Relaxed structures from a DFT study of Cu on Hf's site in HfSiO4 (I41/amd)

They can include metastable forms and reference structures, such as a clean host or a free molecule. Learned potentials proposed many of the starting structures, and made any amorphous part.

A periodic cell (CuHf29O120Si30, charge -1, net moment 2 μB), relaxed in HSE06:
180
Lattice="9.8718 3.2906 8.9562 3.2906 -9.8718 -8.9562 -3.2906 9.8718 -8.9562" pbc="T T T"
O -0.001 0.343 -16.567
Si -0.001 1.644 -15.662
O 1.225 -1.7 -15.23
O 1.208 1.645 -14.548
Hf 3.268 1.643 -14.182
O 3.294 -0.441 -13.761
O -0.001 3.738 -13.097
Si 3.292 -1.654 -12.685
Hf -0.001 1.644 -12.698
O 2.083 -4.98 -12.284
O 2.08 1.637 -12.256
O 4.503 1.633 -12.27
O 2.081 -1.664 -11.609
O 4.503 -1.66 -11.606
Si 3.292 -5.016 -11.194
Si 3.296 1.626 -11.188
Hf 0.004 4.94 -11.2
O -0.003 0.427 -10.781
O 6.585 0.43 -10.779
O 6.568 2.846 -10.787
O 0.001 2.861 -10.781
O 3.29 -6.236 -10.119
O 3.291 -3.788 -10.134
O 3.295 0.411 -10.112
O 3.3 2.842 -10.112
Hf 3.288 -1.695 -9.701
Si -0.001 1.644 -9.716
Si 6.583 1.642 -9.701
Hf 3.309 4.927 -9.697
O 1.204 -1.662 -9.295
O 5.37 -1.654 -9.286
O 1.222 4.941 -9.293
O 5.397 4.932 -9.271
O -1.206 4.951 -9.294
O 5.372 -4.937 -8.62
O 1.211 1.641 -8.637
O 5.37 1.639 -8.625
O 7.788 1.644 -8.62
O -1.207 8.231 -8.62
Hf 3.289 -5.024 -8.203
Si 6.58 -1.646 -8.207
Hf 3.297 1.626 -8.211
Si 0.007 4.946 -8.22
Si 6.662 4.932 -8.231
O 3.29 -2.877 -7.812
O 3.287 -0.452 -7.796
O 3.295 3.717 -7.797
O 3.298 6.143 -7.798
O 3.289 -6.926 -7.611
O 0.002 3.729 -7.154
O 6.589 -2.857 -7.129
O 6.571 -0.436 -7.129
O 6.622 3.725 -7.136
O 6.621 6.14 -7.136
O 0.012 6.152 -7.137
Hf -0.001 1.644 -6.759
Hf 6.57 -4.942 -6.716
Si 3.289 -1.674 -6.727
Hf 6.591 1.649 -6.716
Si 3.301 4.93 -6.72
Hf -0.012 8.235 -6.719
O 2.064 -4.883 -6.274
O 4.516 -4.883 -6.273
O 2.078 1.64 -6.31
O 4.501 1.642 -6.304
O 8.644 1.59 -6.273
O 2.078 8.228 -6.304
O 4.501 8.223 -6.304
O 2.075 -1.663 -5.649
O 4.498 -1.659 -5.642
O 8.663 -1.634 -5.642
O 2.084 4.935 -5.648
O 4.51 4.931 -5.644
O 8.662 4.934 -5.591
Si 3.29 -4.921 -5.22
Hf 6.58 -1.646 -5.224
Si 3.288 1.643 -5.227
Si 9.871 1.629 -5.22
Hf 0.002 4.946 -5.236
Hf 6.601 4.936 -5.226
Si 3.289 8.225 -5.226
O -0.002 0.43 -4.862
O 0 2.859 -4.862
O 6.593 -6.149 -4.804
O 6.602 -3.723 -4.798
O 6.558 0.43 -4.798
O 6.567 2.856 -4.804
O 0.014 7.006 -4.803
O 6.576 7.02 -4.805
O 3.283 2.855 -4.151
O 3.289 -3.718 -4.129
O 9.878 -3.725 -4.15
O 3.282 0.432 -4.15
O 9.871 0.425 -4.129
O 9.87 2.841 -4.141
O 3.289 7.014 -4.149
O 3.29 9.437 -4.149
Si -0.001 1.644 -3.813
Si 6.593 -4.938 -3.726
Hf 9.875 -1.65 -3.732
Hf 3.285 -1.642 -3.732
Si 6.567 1.645 -3.726
Hf 3.292 4.931 -3.735
Si 6.577 8.233 -3.729
O 5.369 -1.65 -3.316
O 1.205 -1.603 -3.327
O 7.792 -1.642 -3.316
O 1.211 4.892 -3.327
O 5.367 4.946 -3.314
O 7.789 4.942 -3.3
O 5.38 -4.939 -2.651
O 1.21 1.644 -2.735
O 7.78 1.646 -2.651
O 5.367 8.239 -2.65
O 7.789 8.243 -2.652
O 7.8 -4.943 -2.639
O 5.36 1.651 -2.639
Hf 9.877 -4.939 -2.206
Si 6.58 -1.646 -2.238
Hf 3.283 1.646 -2.206
Hf 9.865 1.639 -2.244
Si 6.574 4.953 -2.232
Hf 3.289 8.225 -2.237
O 3.286 -2.854 -1.82
O 9.859 -2.854 -1.83
O 3.301 -0.439 -1.83
O 9.874 -0.439 -1.82
O 3.302 3.733 -1.83
O 3.284 6.149 -1.823
O 6.585 -2.859 -1.161
O 6.575 -0.434 -1.161
O 6.569 3.737 -1.156
O 6.574 6.168 -1.156
O 6.579 10.367 -1.178
Cu -0.001 1.644 -1.15
Si 9.871 -1.651 -0.744
Si 3.289 -1.642 -0.744
Hf 6.56 1.652 -0.741
Si 3.286 4.937 -0.745
Hf 6.582 8.274 -0.744
O 11.115 -4.939 -0.397
O 2.046 1.646 -0.397
O 4.473 1.647 -0.315
O 8.648 1.638 -0.337
O 4.5 8.233 -0.33
O 11.077 -1.652 0.337
O 4.504 -1.643 0.33
O 8.656 -1.65 0.33
O 4.5 4.94 0.331
O 8.658 4.938 0.319
Hf 6.58 -1.646 0.747
Si 3.208 1.647 0.725
Si 9.863 1.633 0.736
Hf 6.572 4.953 0.745
Hf 6.58 11.603 0.753
O 6.58 9.456 1.144
O 6.572 0.437 1.159
O 6.574 2.862 1.159
O 6.582 7.031 1.16
O 3.249 0.439 1.82
O 9.858 0.427 1.82
O 3.248 2.854 1.82
O 9.868 2.85 1.802
Hf 9.881 -1.656 2.237
Si 6.568 1.649 2.236
Si 6.581 8.253 2.229
O 7.791 4.939 2.646
O 5.369 4.937 2.652
O 5.359 1.648 3.312
O 7.785 1.644 3.308
O 7.795 8.242 3.308
Hf 9.868 1.634 3.721
Si 6.581 4.936 3.73
O 9.855 -0.427 4.153
O 6.587 3.724 4.806
Hf 6.577 1.648 5.222
O 8.659 1.687 5.629
O 8.66 4.935 6.221
Si 9.868 1.723 6.718
O 9.87 2.943 7.793

A periodic cell (CuHf29O120Si30, charge -2, net moment 1 μB), relaxed in HSE06:
180
Lattice="9.8718 3.2906 8.9562 3.2906 -9.8718 -8.9562 -3.2906 9.8718 -8.9562" pbc="T T T"
O 0 0.348 -16.559
Si 0 1.645 -15.644
O 1.226 -1.697 -15.228
O 1.211 1.645 -14.538
Hf 3.275 1.642 -14.184
O 3.292 -0.443 -13.762
O 0.004 3.737 -13.097
Si 3.291 -1.656 -12.686
Hf 0 1.645 -12.687
O 2.085 -4.981 -12.275
O 2.082 1.638 -12.254
O 4.504 1.627 -12.273
O 2.077 -1.653 -11.612
O 4.503 -1.649 -11.61
Si 3.292 -5.013 -11.176
Si 3.3 1.628 -11.189
Hf 0.013 4.942 -11.2
O -0.004 0.43 -10.777
O 6.588 0.428 -10.781
O 6.572 2.845 -10.794
O 0.004 2.86 -10.777
O 3.291 -6.187 -10.069
O 3.291 -3.751 -10.147
O 3.297 0.415 -10.113
O 3.302 2.844 -10.115
Cu 3.291 -8.227 -9.747
Hf 3.285 -1.687 -9.703
Si 0 1.645 -9.706
Si 6.586 1.644 -9.707
Hf 3.328 4.93 -9.707
O 1.201 -1.658 -9.295
O 5.371 -1.652 -9.289
O -1.2 4.948 -9.295
O 1.228 4.942 -9.297
O 5.385 4.936 -9.261
O 5.378 -4.927 -8.619
O 1.215 1.641 -8.633
O 5.37 1.644 -8.634
O 7.785 1.637 -8.619
O -1.2 8.22 -8.616
Hf 3.29 -5.014 -8.219
Si 6.581 -1.645 -8.211
Hf 3.297 1.631 -8.21
Si 0.015 4.945 -8.221
Si 6.65 4.937 -8.234
O 3.286 -2.874 -7.814
O 3.289 -0.451 -7.795
O 3.295 3.721 -7.797
O 3.292 6.148 -7.799
O 3.291 -6.929 -7.602
O 0.006 3.728 -7.157
O 6.593 -2.856 -7.134
O 6.57 -0.435 -7.134
O 6.621 3.73 -7.135
O 0.017 6.15 -7.137
O 6.622 6.145 -7.134
Hf 6.571 -4.943 -6.72
Si 3.289 -1.673 -6.727
Hf 0 1.645 -6.725
Hf 6.592 1.652 -6.72
Si 3.3 4.935 -6.723
Hf -0.011 8.229 -6.717
O 2.065 -4.884 -6.272
O 4.519 -4.885 -6.273
O 2.092 1.641 -6.313
O 4.509 1.644 -6.324
O 8.644 1.594 -6.273
O 2.079 8.229 -6.303
O 4.503 8.223 -6.303
O 4.503 -1.673 -5.65
O 8.66 -1.618 -5.65
O 4.513 4.949 -5.652
O 2.077 -1.662 -5.648
O 2.087 4.937 -5.646
O 8.662 4.936 -5.582
Si 3.292 -4.921 -5.221
Hf 6.581 -1.645 -5.227
Si 3.305 1.643 -5.232
Si 9.87 1.63 -5.221
Hf 0.003 4.92 -5.226
Hf 6.597 4.939 -5.228
Si 3.291 8.226 -5.227
O 0 0.435 -4.874
O 0.001 2.855 -4.874
O 6.598 -6.15 -4.806
O 6.609 -3.724 -4.803
O 6.554 0.433 -4.803
O 6.565 2.859 -4.806
O 0.014 7.002 -4.801
O 6.58 7.023 -4.806
O 9.823 -3.708 -4.18
O 3.34 0.418 -4.18
O 3.34 2.871 -4.181
O 3.291 -3.717 -4.129
O 9.871 0.426 -4.129
O 9.869 2.844 -4.141
O 3.288 7.014 -4.15
O 3.294 9.438 -4.15
Si 0 1.645 -3.77
Si 6.608 -4.938 -3.727
Hf 9.878 -1.656 -3.733
Hf 3.285 -1.635 -3.733
Si 6.555 1.647 -3.727
Hf 3.289 4.924 -3.737
Si 6.582 8.237 -3.73
O 5.371 -1.657 -3.32
O 1.206 -1.601 -3.318
O 7.792 -1.634 -3.32
O 1.21 4.891 -3.319
O 7.79 4.943 -3.297
O 5.368 4.954 -3.317
O 1.294 1.645 -2.846
O 5.385 -4.938 -2.659
O 7.778 1.647 -2.659
O 5.369 8.23 -2.654
O 7.795 8.234 -2.655
O 7.808 -4.942 -2.639
O 5.354 1.651 -2.639
Hf 9.944 -4.937 -2.232
Si 6.581 -1.645 -2.243
Hf 3.219 1.646 -2.232
Hf 9.859 1.639 -2.244
Si 6.573 4.953 -2.233
Hf 3.291 8.226 -2.241
O 3.291 -2.856 -1.819
O 9.86 -2.849 -1.835
O 3.303 -0.442 -1.835
O 9.872 -0.435 -1.819
O 3.3 3.736 -1.838
O 3.285 6.153 -1.824
O 6.587 -2.856 -1.165
O 6.576 -0.434 -1.165
O 6.571 3.737 -1.159
O 6.575 6.166 -1.157
O 6.581 10.332 -1.191
Hf 6.544 1.651 -0.751
Si 3.287 4.936 -0.751
Si 9.871 -1.65 -0.746
Si 3.292 -1.641 -0.746
Hf 6.587 8.268 -0.747
O 11.108 -4.936 -0.388
O 2.055 1.645 -0.388
O 4.487 1.645 -0.305
O 8.645 1.639 -0.341
O 4.502 8.233 -0.333
O 8.655 -1.651 0.327
O 4.508 -1.639 0.327
O 11.072 -1.639 0.34
O 4.502 4.937 0.322
O 8.657 4.94 0.323
Hf 6.581 -1.645 0.744
Si 3.223 1.644 0.722
Si 9.857 1.636 0.735
Hf 6.575 4.95 0.746
Hf 6.582 11.594 0.738
O 6.586 9.455 1.142
O 6.581 0.432 1.158
O 6.577 2.86 1.159
O 6.583 7.032 1.161
O 3.251 0.436 1.822
O 9.855 0.431 1.819
O 3.251 2.851 1.822
O 9.866 2.853 1.799
Hf 9.883 -1.648 2.239
Si 6.572 1.646 2.233
Si 6.583 8.254 2.229
O 5.363 4.937 2.632
O 7.781 4.94 2.643
O 5.359 1.632 3.304
O 7.786 1.644 3.31
O 7.795 8.243 3.308
Hf 9.869 1.66 3.73
Si 6.567 4.938 3.724
O 9.858 -0.421 4.155
O 6.532 3.71 4.775
Hf 6.583 1.657 5.219
O 8.663 1.69 5.637
O 8.579 4.936 6.11
Si 9.871 1.722 6.736
O 9.872 2.896 7.843

A periodic cell (CuHf29O120Si30, charge -2, net moment 1 μB), relaxed in HSE06:
180
Lattice="9.8718 3.2906 8.9562 3.2906 -9.8718 -8.9562 -3.2906 9.8718 -8.9562" pbc="T T T"
O 0 0.348 -16.557
Si 0 1.645 -15.642
O 1.226 -1.697 -15.227
O 1.211 1.645 -14.536
Hf 3.275 1.642 -14.182
O 3.292 -0.443 -13.761
O 0.004 3.737 -13.096
Si 3.291 -1.656 -12.684
Hf 0 1.645 -12.686
O 2.085 -4.981 -12.273
O 2.082 1.638 -12.252
O 4.504 1.627 -12.271
O 2.077 -1.653 -11.61
O 4.503 -1.649 -11.609
Si 3.292 -5.013 -11.174
Si 3.3 1.628 -11.187
Hf 0.013 4.942 -11.198
O -0.004 0.43 -10.776
O 6.588 0.428 -10.779
O 6.572 2.845 -10.792
O 0.004 2.86 -10.776
O 3.291 -6.187 -10.067
O 3.291 -3.75 -10.145
O 3.297 0.415 -10.111
O 3.302 2.844 -10.113
Cu 3.291 -8.227 -9.742
Hf 3.285 -1.687 -9.701
Si 0 1.645 -9.704
Si 6.586 1.644 -9.705
Hf 3.328 4.93 -9.705
O 1.201 -1.658 -9.293
O 5.371 -1.652 -9.287
O -1.2 4.948 -9.293
O 1.228 4.942 -9.295
O 5.385 4.936 -9.259
O 5.378 -4.927 -8.617
O 1.215 1.641 -8.632
O 5.37 1.644 -8.633
O 7.785 1.636 -8.617
O -1.2 8.22 -8.615
Hf 3.29 -5.013 -8.217
Si 6.581 -1.645 -8.209
Hf 3.297 1.631 -8.208
Si 0.015 4.945 -8.219
Si 6.65 4.937 -8.232
O 3.286 -2.874 -7.813
O 3.289 -0.451 -7.793
O 3.295 3.721 -7.796
O 3.292 6.148 -7.797
O 3.291 -6.929 -7.601
O 0.006 3.728 -7.155
O 6.593 -2.856 -7.132
O 6.57 -0.435 -7.132
O 6.621 3.73 -7.133
O 0.017 6.15 -7.135
O 6.622 6.145 -7.132
Hf 6.571 -4.943 -6.719
Si 3.289 -1.673 -6.726
Hf 0 1.645 -6.724
Hf 6.592 1.652 -6.719
Si 3.3 4.935 -6.722
Hf -0.011 8.229 -6.715
O 2.065 -4.884 -6.271
O 4.519 -4.885 -6.271
O 2.092 1.641 -6.311
O 4.509 1.644 -6.322
O 8.644 1.594 -6.271
O 2.079 8.229 -6.302
O 4.503 8.223 -6.302
O 4.513 4.949 -5.65
O 2.077 -1.662 -5.646
O 4.503 -1.673 -5.649
O 8.66 -1.618 -5.649
O 2.087 4.937 -5.645
O 8.662 4.936 -5.58
Si 3.292 -4.921 -5.219
Hf 6.581 -1.645 -5.225
Si 3.305 1.643 -5.231
Si 9.87 1.63 -5.219
Hf 0.003 4.92 -5.225
Hf 6.597 4.939 -5.226
Si 3.291 8.226 -5.225
O 0 0.435 -4.872
O 0.001 2.855 -4.872
O 6.598 -6.15 -4.804
O 6.609 -3.724 -4.801
O 6.554 0.433 -4.801
O 6.565 2.859 -4.804
O 0.014 7.002 -4.799
O 6.58 7.023 -4.805
O 9.823 -3.708 -4.178
O 3.34 0.418 -4.178
O 3.34 2.871 -4.179
O 3.291 -3.717 -4.127
O 9.871 0.426 -4.127
O 9.869 2.844 -4.139
O 3.288 7.014 -4.148
O 3.294 9.438 -4.148
Si 0 1.645 -3.768
Si 6.608 -4.938 -3.725
Hf 9.878 -1.656 -3.731
Hf 3.285 -1.635 -3.731
Si 6.555 1.647 -3.725
Hf 3.289 4.924 -3.735
Si 6.582 8.237 -3.728
O 5.371 -1.657 -3.318
O 1.206 -1.601 -3.317
O 7.792 -1.634 -3.318
O 1.21 4.891 -3.317
O 7.79 4.943 -3.296
O 5.368 4.954 -3.315
O 1.294 1.645 -2.845
O 5.385 -4.938 -2.657
O 7.778 1.647 -2.657
O 5.369 8.23 -2.652
O 7.795 8.234 -2.654
O 7.808 -4.942 -2.638
O 5.354 1.651 -2.638
Hf 9.944 -4.937 -2.23
Si 6.581 -1.645 -2.241
Hf 3.219 1.646 -2.23
Hf 9.859 1.639 -2.242
Si 6.573 4.953 -2.231
Hf 3.291 8.226 -2.239
O 3.291 -2.856 -1.817
O 9.86 -2.849 -1.833
O 3.303 -0.442 -1.833
O 9.872 -0.435 -1.817
O 3.3 3.736 -1.836
O 3.285 6.153 -1.823
O 6.587 -2.856 -1.163
O 6.576 -0.434 -1.163
O 6.57 3.737 -1.157
O 6.575 6.166 -1.155
O 6.581 10.331 -1.189
Si 9.871 -1.65 -0.745
Si 3.292 -1.641 -0.745
Hf 6.544 1.651 -0.749
Si 3.287 4.936 -0.749
Hf 6.587 8.268 -0.745
O 11.108 -4.936 -0.386
O 2.054 1.645 -0.386
O 4.487 1.645 -0.303
O 8.645 1.639 -0.339
O 4.502 8.233 -0.331
O 8.655 -1.651 0.329
O 4.508 -1.639 0.329
O 11.072 -1.639 0.342
O 4.502 4.937 0.324
O 8.657 4.94 0.325
Hf 6.581 -1.645 0.745
Si 3.222 1.644 0.724
Si 9.857 1.636 0.737
Hf 6.575 4.95 0.748
Hf 6.582 11.594 0.739
O 6.586 9.455 1.143
O 6.581 0.432 1.159
O 6.577 2.86 1.16
O 6.583 7.032 1.163
O 3.25 0.436 1.824
O 9.855 0.431 1.821
O 3.251 2.851 1.823
O 9.866 2.853 1.801
Hf 9.883 -1.648 2.241
Si 6.572 1.646 2.235
Si 6.583 8.254 2.23
O 5.363 4.937 2.634
O 7.781 4.94 2.645
O 5.359 1.632 3.306
O 7.786 1.644 3.311
O 7.795 8.243 3.31
Hf 9.869 1.66 3.732
Si 6.567 4.938 3.726
O 9.858 -0.421 4.157
O 6.532 3.71 4.777
Hf 6.583 1.657 5.221
O 8.663 1.69 5.639
O 8.578 4.936 6.111
Si 9.871 1.722 6.738
O 9.872 2.896 7.845
